{"compound": "CsMoCl₆", "space_group": "R-3m", "method": "DFT-PBEsol", "formation energy [eV/atom]": -1.22}
{"compound": "CrGeO₃(OH)", "space_group": "Pm", "method": "DFT (r2SCAN)", "formation energy [eV/atom]": -1.86}
{"compound": "LuOs", "space_group": "Pm-3m", "method": "DFT (r2SCAN)", "formation energy [eV/atom]": -0.19}
{"compound": "Li7Mn2Fe7O16", "space_group": "P1", "method": "DFT (r2SCAN)", "formation energy [eV/atom]": -1.92}
{"compound": "W₃ReB₄", "space_group": "Pmm2", "method": "DFT (r2SCAN)", "formation energy [eV/atom]": -0.29}
{"compound": "BaCaPb", "space_group": "Pnma", "method": "DFT (r2SCAN)", "formation energy [eV/atom]": -0.79}
{"compound": "MnPdSi", "space_group": "P-62m", "method": "DFT (r2SCAN)", "formation energy [eV/atom]": -0.53}
{"compound": "Cs₄Ag₂F₁₃", "space_group": "C2/m", "method": "r2SCAN+rVV10", "formation energy [eV/atom]": -1.95}
{"compound": "Os3Sb2As4", "space_group": "P21/c", "system": "no spin", "method": "DFT (r2SCAN)", "formation energy [eV/atom]": -0.17}
{"compound": "Li₇Mn₅As₆", "space_group": "C222", "method": "DFT (r2SCAN)", "formation energy [eV/atom]": -0.69}
{"compound": "hexagonal Ge₂Sb₂Te₄Se", "method": "r2SCAN+D4", "formation energy [eV/atom]": -0.13}
{"compound": "Li₃CoFeO₅", "space_group": "C2", "method": "r2SCAN+U", "formation energy [eV/atom]": -1.77}